Calculated properties

PET-MAD-S 1.6 (machine-learned potential) run on WAl (P4/nmm), at the lattice parameters of WSi (remark: without LO-TO splitting) finished: highest-frequency Γ mode without LO–TO splitting = 421 cm⁻¹
SevenNet-0 (machine-learned potential) run on YSc3Ag4 (P4/mmm) finished: incompressibility = 69 GPa
HSE12s run on InB₃P₂As₂ (Amm2) finished: average volume per atom = 16.0 Å³/atom
HSE06 run on VCr₂ (Fd3̄m) finished: density of electronic states g(E) within roughly 0.4 eV on either side of the Fermi level = 0.761 states/eV per atom, highest Γ-point phonon frequency of the simulation cell = 473.6 cm⁻¹
MACE-MPA-0 (machine-learned potential) run on Ni2Al (Cmc21) finished: average volume per atom = 12.0 Å³/atom
MS1 run on Mg₂Zn₃S₄Se (Imm2) finished: computed minimum vertical band gap = 2.873 eV
WC run on C40 VSi₂, uniaxially strained by +2.4% along [112̄0], zero transverse strain finished: computed energy band gap = 0.00 eV; vs measured: unstrained VSi2 (P6222): band gap 0 eV (a metal, no gap)
MACE-MPA-0 (machine-learned potential) run on Ti₂TaRe₃ (P3m1) finished: C44 = 95.55 GPa, νH = 0.349, longitudinal acoustic velocity (polycrystalline average) = 5.121 km/s, polycrystalline shear wave velocity = 2.469 km/s, Debye temperature from elastic constants = 330.3 K